An In atom (neighbours O at 2.12, 2.16, 2.16 and 2.18 Å; H at 1.75 Å; nearest metal Ga at 3.24 Å; 1.75 Å from the defect) at interstitial H (charge -1; as H on metal; nearest metals In at 1.7 Å, Ga at 2.5 Å, Ga at 2.6 Å, Zn at 3.2 Å and Ga at 3.3 Å) in amorphous 2:2:1 indium-gallium-zinc oxide was studied in HSE06 on r2SCAN geometries (remark: such values missed their lab check, which had only other elements; a learned potential made the glass; usually not the lowest form at this charge; includes a lasting rearrangement of the glass), where its ¹¹⁵In quadrupolar coupling constant C_Q equals -398 MHz and its asymmetry parameter η of the electric field gradient tensor equals 0.36.
Within HSE06 on r2SCAN geometries, an In atom (bonded to 5 O; 3.87 Å from the defect) at an O vacancy holding one H (charge -1; as H on metal; the missing O was bonded to 2 In and 2 Ga; nearest metals Ga at 1.8 Å, Ga at 2.2 Å, In at 2.3 Å, In at 2.3 Å and Ga at 3.4 Å) in amorphous 4:1:1 indium-gallium-zinc oxide (remark: such values missed their lab check, which had only other elements; a learned potential made the glass; the structure isn't a minimum in HSE06; it may ionize in a larger cell; metals trap two of the electrons, and in HSE06 such forms are almost never as stable as charge +1) is found to have a ¹¹⁵In quadrupolar coupling constant C_Q of -227 MHz.